Calculated properties

Formula	Space group	System	Functional	Metastable transition level above valence band (-1/-2) [eV]	Metastable transition level below conduction band (-1/-2) [eV]	Metastable transition level above valence band (-2/-3) [eV]	Metastable transition level below conduction band (-2/-3) [eV]
HfO$_2$	No. 29	substitutional zirconium on the hafnium site complexed with substitutional tantalum on the hafnium site (Zr$_{\mathrm{Hf}}$–Ta$_{\mathrm{Hf}}$)	HSE	5.31	0.78	5.23	0.86